{"compound": "TaVCo4", "space_group": "F-43m", "system": "ε = -3.6% along [001], all other strain components zero", "method": "DFT-PBEsol", "remark": "doubtful", "elastic strain energy [meV per atom]": 20.52}
{"compound": "tetragonal ZrO2", "system": "under biaxial strain of -1.5% in the (100) plane", "method": "DFT-PBE", "minimum optical phonon frequency ω_min at the Γ point (imaginary modes negative) [cm⁻¹]": 40.84, "⟨ε∞⟩": 5.523, "orientationally averaged refractive index in the long-wavelength limit": 2.350, "expt.": "ZrO2 (tetragonal, P42/nmc): refractive index 2.05 (film, visible region, approximate); unstrained ZrO2 (tetragonal, P42/nmc): electronic permittivity 4.9 (orientation average)"}
{"compound": "Sn2SiGeTe8", "space_group": "Pmmm", "method": "DFT-PBEsol", "mean atomic volume [Å^3/atom]": 31.8}
{"compound": "CdHgZnS3", "space_group": "P3m1", "method": "DFT (r2SCAN)", "remark": "without LO-TO splitting", "highest Γ-point phonon frequency [cm⁻¹]": 326}
{"compound": "Ta2Si", "space_group": "I4/mcm", "method": "DFT-PBEsol", "cell parameter a [angstrom]": 6.143, "lattice parameter c [angstrom]": 5.044, "calculated density [g cm⁻³]": 13.61, "mean NN distance [angstrom]": 2.589, "minimum first-shell coordination distance d_min of Si [angstrom]": 2.522, "first-shell Si bond distance (max.) [angstrom]": 2.623, "expt.": "a = 6.157 Å (tetragonal), density 13.5 g/cm³ (C16, calculated from lattice constants)"}
{"compound": "B1 PbSe", "method": "rev-vdW-DF2", "cell parameter a [angstrom]": 6.169, "calculated density [g cm⁻³]": 8.096, "mean NN distance [angstrom]": 3.085, "minimum first-shell coordination distance d_min of Pb [angstrom]": 3.085, "first-shell Pb bond distance (max.) [angstrom]": 3.085, "expt.": "a = 6.13 Å (cubic), density 8.15 g/cm³ (300 K)"}
{"compound": "Nb2Co3Ag", "space_group": "R-3m", "system": "-0.5% axial strain in the [1-100] direction", "method": "DFT-PBE", "mean lateral strain ε_lat [%]": 0.180}
{"compound": "CSi13", "space_group": "R3", "method": "SCAN", "E_form [eV per atom]": 0.05}
{"compound": "Bi2NbS3", "space_group": "P-3m1", "system": "at 1 GPa", "method": "DFT (LDA)", "cell parameter a [angstrom]": 4.277, "lattice parameter c [angstrom]": 7.871, "calculated density [g cm⁻³]": 8.082, "mean NN distance [angstrom]": 2.758, "mean Nb-site bond distance (CN = 6) [angstrom]": 2.563}
{"compound": "Mg4GeSiO8", "space_group": "P3m1", "method": "DFT-PBE", "mean atomic volume [Å^3/atom]": 11.1}
{"compound": "cubic BaTiO3", "space_group": "Pm-3m", "system": "-1% axial strain in the [001] direction", "method": "PET-MAD-S 1.6+D3(BJ) (machine-learned potential)", "elastic strain energy [meV per atom]": 1.064, "tension-positive uniaxial stress [GPa]": -2.714}
{"compound": "Ge2ZrSiO6", "space_group": "Pmm2", "method": "MACE-MPA-0 (machine-learned potential)", "remark": "without LO-TO splitting", "highest Γ-point phonon frequency [cm⁻¹]": 912}